Computed values

HSE06 run on Si dangling bond with two Si and one O back bonds near the Si(001)/HfSiO4 interface, 0.7 Å into the Si from interface 1, the upper (001) face of Si against HfSiO4, total charge -1, reaction: Si-H + H in a bond of the channel → bare Si + H2 (remark: one path at one site in one model; the bonds that change differ from those named; the reactants have a lower arrangement; this method missed its lab check) finished: energy of the initial state relative to the neutral dangling bond alone, H2 in the gas and an electron at the conduction edge of Si = -0.42 eV